Simulation summary

With HSE06, we obtain for interstitial H next to interstitial H in Cu2O (space group Pn-3m) a binding energy (positive if they attract) (H_i(0) + H_i(+1) → H_i–H_i(+1)) of 0.74 eV and a binding energy (positive if they attract) (H_i(0) + H_i(0) → H_i–H_i(0)) of 1.19 eV.
Calculations on the (310) surface of Zn3Sb4O6F6 (space group I-43m) (ending in F (out of O2F2) over O (out of O2F2), Sb, Zn2F2, Sb, OF2 (out of O2F2) and ZnO2, from the bulk band edges) with r2SCAN yield an electron affinity of 4.2 eV.
Calculations on the (100) surface of Ba4YPt3O12 (space group #12) (top layer BaO, then 2 O) with r2SCAN yield a work function of 4.4 eV.
Calculations on the (112) surface of Nb4RhPt3 (space group #12) (top layer Nb4RhPt3, then Nb4RhPt3) with r2SCAN yield a tensile surface stress averaged over directions of 2.6 N/m.
Calculations on the (10-11) surface of alpha-NaFeO2-type KCeS2 (top layer a half layer of K, then S, from the bulk band edges) with r2SCAN+rVV10 yield an ionization potential of 2.8 eV.
Calculations on a dilute Cu solute in HfRh (space group Pm-3m) with r2SCAN (remark: it replaces Rh; with a chemical potential of -1.53 eV for the replaced atom) yield a heat of solution from its element of -0.12 eV.
Calculations on a selenium-on-zinc antisite defect (Se_Zn) in Zn3Te2Se (space group #9) (Wyckoff 4a (0.03, 0.42, 0.02), at the chemical potential limit that most favors the defect) with r2SCAN+rVV10 with HSE06 band edges (remark: further charges may be stable) yield a formation energy with Fermi level at valence band top (charge +2) of 1.98 eV, a formation energy with Fermi level at valence band top (charge +1) of 2.00 eV, a formation energy with Fermi level at valence band top (charge 0) of 2.40 eV, a formation energy with Fermi level at valence band top (charge -1) of 3.75 eV and a formation energy with Fermi level at valence band top (charge -2) of 5.06 eV.
Calculations on the (100) surface of L12 triiron aluminide (top layer 2 Fe, then FeAl) with r2SCAN yield a work function of 4.6 eV.